DFT results

[the study of a defect (r²SCAN, against HSE06's band edges)] O7 Si1 Ta2 (C2/c, #15), H interstitial: mid-gap defect formation energy in the most favourable chemical-potential limit = -0.01 eV
[the study of a defect (r²SCAN+rVV10, against HSE06's band edges)] WMoS4 (Pmma), interstitial H: mid-gap defect formation energy in the most favourable chemical-potential limit = 2.10 eV
[the study of a defect (r²SCAN, against HSE06's band edges)] Be3 S2 Se1 (Cc, #9), H interstitial: mid-gap defect formation energy in the most favourable chemical-potential limit = 2.65 eV
[the study of a defect (r²SCAN, against HSE06's band edges)] erbium oxide fluoride (ErOF) (Pnma, #62), F vacancy defect: mid-gap defect formation energy in the most favourable chemical-potential limit = -0.81 eV
[the study of a defect (r²SCAN+rVV10, against HSE06's band edges)] Al2 As1 Sb1 (I4̄2d, #122), H interstitial: mid-gap defect formation energy in the most favourable chemical-potential limit = 1.62 eV
[the study of a defect (r²SCAN, against HSE06's band edges)] Hf3ZrO8 (P-1), O vacancy: mid-gap defect formation energy in the most favourable chemical-potential limit = -0.69 eV
[the study of a defect (r²SCAN, against HSE06's band edges)] CaPbMgTe₃ (calcium lead magnesium telluride) (P3m1, #156), H interstitial: mid-gap defect formation energy in the most favourable chemical-potential limit = 1.82 eV
[the study of a defect (r²SCAN, against HSE06's band edges, with one trapped carrier's self-interaction removed)] Mg₄CdTe₅ (magnesium cadmium telluride) (I4̄, #82), Mg-site Li: mid-gap defect formation energy in the most favourable chemical-potential limit = 0.15 eV
[the study of a defect (r²SCAN, against HSE06's band edges)] aluminium antimonate (AlSbO₄) (I4₁md, #109), F interstitial: mid-gap defect formation energy in the most favourable chemical-potential limit = 4.30 eV, formation energy of interstitial F at mid-gap, referenced to elemental F = 1.53 eV
[the study of a defect (r²SCAN, against HSE06's band edges)] wollastonite (monocalcium silicate) (P1̄, #2), O-site N: mid-gap defect formation energy in the most favourable chemical-potential limit = 1.69 eV
[the study of a defect (r²SCAN, against HSE06's band edges)] chalcopyrite copper indium disulfide (I4̄2d, #122), H interstitial: mid-gap defect formation energy in the most favourable chemical-potential limit = 1.44 eV
[the study of a defect (r²SCAN, against HSE06's band edges)] Be3 Po2 Te1 (Cmc2₁, #36), H interstitial: mid-gap defect formation energy in the most favourable chemical-potential limit = 1.16 eV
[the study of a defect (r²SCAN, against HSE06's band edges)] Sr₆ZrO₈ (strontium zirconium oxide) (Fm3̄m, #225), Cu interstitial: mid-gap defect formation energy in the most favourable chemical-potential limit = 1.49 eV, formation energy of interstitial Cu at mid-gap, referenced to elemental Cu = 1.49 eV
[the study of a defect (r²SCAN+rVV10, against HSE06's band edges)] InCl (Cmcm), interstitial H: mid-gap defect formation energy in the most favourable chemical-potential limit = 1.38 eV
[the study of a defect (r²SCAN, against HSE06's band edges)] cubic dirubidium selenide, Se-site As: mid-gap defect formation energy in the most favourable chemical-potential limit = 0.65 eV, acceptor-related emission peak energy = 1.67 eV, defect capture barrier E_b (classical) = 1.80 eV
[the study of a defect (r²SCAN, against HSE06's band edges)] Ag1 Cu1 Si1 Te4 Zn1 (I4̄, #82), H interstitial: mid-gap defect formation energy in the most favourable chemical-potential limit = 1.61 eV